Calculated properties

According to DFT (r2SCAN), Cs2CuMnI5Cl (Fmm2) has a hole conductivity effective mass (directional harmonic mean) of 1.012 m0 and a maximum spin magnetic moment on a single atom of 4.094 μ_B.
According to DFT (LDA), ordered BiSe0.5S1.5 (#8) has a hole conductivity effective mass (directional harmonic mean) of 0.286 m0.
According to DFT (r2SCAN), a neutral vacancy on the Al sublattice (site 1 of 3) in Al3Ni3PtCo (#99) (relative to the pure elements, supercell of 32 atoms) has a ΔEf of 2.5 eV.
At the DFT-PBEsol level, the (001) surface of WV2O6 (P42/mnm) (17.2 Å film) shows a density of states within about 0.2 eV of the Fermi energy of 0.551 states/eV per atom and a maximum spin magnetic moment on a single atom of 1.324 μ_B.
At the DFT-PBEsol level, Ti substituting for Mn in Ga2Co2Ir2FeMn (#115) (1-in-4 replacement) shows a density of states within about 0.4 eV of the Fermi energy of 0.476 states/eV per atom, an electron spin polarization in an energy window around EF of 11.66 %, a total magnetic moment per cell of 32.95 μ_B and a maximum spin magnetic moment on a single atom of 3.205 μ_B.
According to PET-OMat-S (machine-learned potential), CuAg9 (#47) has a min. optical phonon freq. at Γ (imag. as negative) of 23.38 cm⁻¹.
At the DFT (r2SCAN) level, CoPt4Ni4 (I4/mmm) shows a formation energy per atom of -0.1 eV per atom.
According to DFT (LDA), an Al3Pd(100) slab (#62) (6.7-Å-thick slab) has a computed electronic band gap of 0.0 eV.
At the DFT-PBEsol level, a 2D form of MnPSe4 (#12) (1L nanosheet) shows a density of states within about 0.2 eV of the Fermi energy of 0.248 states/eV per atom, an electron spin polarization in an energy window around EF of 4.67 % and a maximum spin magnetic moment on a single atom of 2.586 μ_B.
At the DFT (r2SCAN) level, MgCaGe (#129) (remark: doubtful) shows a hole conductivity effective mass (directional harmonic mean) of 0.217 m0.
According to hybrid DFT (HSE06), Sn3CuSr3 (#2) has a density of states within about 0.4 eV of the Fermi energy of 0.267 states/eV per atom.
At the DFT (LDA) level, a GaCoZr4(101) slab (#124) (8.3-Å-thick slab) shows a computed electronic band gap of 0.0 eV.
At the hybrid DFT (HSE06) level, the (101) surface of NaTlO2 (I41/amd) (4.3 Å film) shows a mean nearest-neighbour distance of 2.139 Å, a film thickness t from the outermost nuclear positions of 3.289 Å and a shortest interatomic distance of 2.064 Å.
At the vdW-DF2 level, SnMoPtSe6 (Cm) (remark: doubtful: it includes the strain energy of another functional's geometry) shows a formation energy per atom of -0.2 eV per atom.
At the DFT (r2SCAN) level, N substituting for C (next to 1 Si and 3 Ti) in Ti2SiMoC4 (#156) (1-in-16 replacement) shows a substitution energy E_sub of -2.7 eV.
According to DFT-PBEsol, a neutral Cs-on-K antisite defect in HgK2Cs2As2 (#166) (relative to the pure elements, supercell of 28 atoms) has a ΔEf of 0.0 eV.
According to r²SCAN+D3(BJ)-ATM, ordered Mg0.5Zn0.5Se0.125Te0.875 (#25) has a hole conductivity effective mass (directional harmonic mean) of 0.367 m0 and an alloy formation enthalpy from the Pmm2 parent compounds Mg8SeTe7 and Zn8SeTe7 of 19.39 meV atom⁻¹.
At the MACE-MPA-0 (machine-learned potential) level, Ta substituting for Ca (4-fold site) in Pd2Ca5 (#2) (1-in-20 replacement) shows a substitution energy E_sub of 2.2 eV.
At the DFT (LDA) level, Cd substituting for Ir in NbIr (P4/mmm) (1 in 16) (remark: doubtful: it includes the strain energy of another functional's geometry) shows a substitution energy E_sub of 1.5 eV.
According to r²SCAN+D3(BJ)-ATM+SOC, a neutral Ga vacancy (next to 1 As, 1 Ga and 2 P) in Ga2PAs (P21/m) (32-atom cell, from the pure elements) (remark: doubtful: it includes the strain energy of another functional's geometry) has a ΔEf of 2.9 eV.
At the DFT (r2SCAN) level, a neutral Se interstitial in Sc4As3Se (#221) (supercell size: 32 atoms) shows a density of states within about 0.4 eV of the Fermi energy of 0.200 states/eV per atom.
At the rVV10 level, a neutral vacancy on the S sublattice (site 1 of 3) in Pt2S3 (#166) (supercell size: 30 atoms) shows a density of states within about 0.4 eV of the Fermi energy of 0.378 states/eV per atom.
According to vdW-DF3-opt2, Ru3TaSi2 (#123) has a density of states within about 0.4 eV of the Fermi energy of 0.513 states/eV per atom.
At the r²SCAN+D3(BJ) level, a MoHfGe(001) slab (#62) (16.5-Å-thick slab) shows an E_vac − EF of 4.3 eV.